Task: estimate the r²SCAN+rVV10 result for MgHf4S8 (space group F-43m).
Answer: incompressibility 67 GPa

Task: estimate the DFT (r2SCAN) result for Be$_{5}$ZnMg$_{6}$Si$_{6}$O$_{24}$ (space group P1).
Answer: theoretical density 2.97 g/cm3, ΔE vs. competing phases 39 meV atom⁻¹ and atomization energy per atom 5.95 eV/atom

Task: estimate the r²SCAN+U result for CdZn3Ni4Pd2Pt2O16 (space group C2).
Answer: ΔE vs. competing phases 4 meV atom⁻¹

Task: estimate the DFT (r2SCAN) result for bixbyite Lu$_{2}$O$_{3}$.
Answer: lattice thermal conductivity κ$_{a}$ at 300 K from r2SCAN BTE calculations 13.79 W/(m·K), component of the lattice thermal conductivity tensor along b at 300 K (DFT-r2SCAN, BTE) 13.79 W/(m·K), lattice thermal conductivity along the c axis at 300 K (BTE, r2SCAN) 13.79 W/(m·K), phonon mean-free-path at a normalised accumulated thermal conductivity of 0.5 at 300 K (Peierls–Boltzmann equation, r²SCAN) 158.1 nm, mean κ$_{lat}$ at 300 K with no phonon–isotope scattering (r2SCAN phonon BTE) 13.85 W/(m·K) and four-phonon scattering rate of heat-carrying phonons normalized to their total rate at 300 K (Boltzmann equation, r2SCAN functional) 2.0 %
Experimentally, it has a thermal conductivity of 12.5 W/(m K) (bixbyite, 298 K) and a thermal conductivity of 12.6 W/(m K) (single crystal, undoped).

Task: estimate the hybrid DFT (HSE06) result for CdHg$_{3}$S$_{4}$ (space group I-42m).
Answer: computed direct gap E$_{g}$^dir 0.82 eV

Task: estimate the r²SCAN's bands fitted to HSE06's (with spin-orbit coupling) result for CdBr (space group P6$_{3}$/mmc) (temperature: 600, bands: hse06, carriers: holes, doping: 19).
Answer: SOC-included HSE06 gap of the input bands 2.30 eV

Task: estimate the DFT (r2SCAN) result for Al$_{3}$Li$_{12}$Si$_{4}$ (space group I-43d).
Answer: magnetic moment 0.00 μB per atom

Task: estimate the r²SCAN+U result for PtFeKO$_{4}$ (space group P2/c).
Answer: highest magnetic moment on any atom 3.99 μB, μ_0M_s 0.00 T and energy gain of the FM state over the most stable alternative spin configuration -1 meV per magnetic atom

Q: What does DFT (r2SCAN) give for GaAgGeSiP$_{4}$ (space group I-4)?
A: The magnetic moment is 0.00 μB per atom.

Task: estimate the ensemble Monte Carlo (on r²SCAN's valleys corrected by HSE06) result for GaP (space group P6$_{3}$mc) (bands: hse06, direction: fastest, kelvin: 300, field: 100, length: 50).
Answer: Monte Carlo electron mobility along the field 430 cm²/Vs

Task: estimate the anisotropic Eliashberg theory in r²SCAN result for fcc NbH$_{2}$ (spin-orbit: if heavy).
Answer: anisotropic Migdal–Eliashberg critical temperature T$_{c}$ (r²SCAN, SOC-corrected where applicable) 1.4 K

Q: What does HSEsol give for KSiH$_{3}$ (space group Pnma)?
A: The computed direct gap E$_{g}$^dir is 2.71 eV, the theoretical density is 1.53 g/cm3 and the ΔE vs. competing phases is 47 meV atom⁻¹.

Task: estimate the DFT (r2SCAN) result for pyrite-type PtP$_{2}$ (space group Pa-3).
Answer: incompressibility 192 GPa

Q: What does Boltzmann equation in PET-MAD, on a structure that the potential relaxed and DFT didn't give for BiSnCs (space group Imm2) (temperature: 300)?
A: The MLIP-BTE average phonon linewidth normalized by frequency at 300 K is 11.34 %.

Task: estimate the r²SCAN, for the best-conducting or the mean polarisation result for MgCaLi$_{3}$Ge$_{4}$ (space group Amm2).
Answer: lowest plasmon energy ħω_p (highest-conductivity or averaged polarization) 13.61 eV

Q: What does DFT (r2SCAN) give for GeSi (space group P2$_{1}$)?
A: The largest principal value of the r2SCAN BTE lattice thermal conductivity tensor at 300 K is 34.90 W/(m·K) and the lattice thermal conductivity enhancement on isotopic purification at 300 K (r2SCAN) is 8.2 %.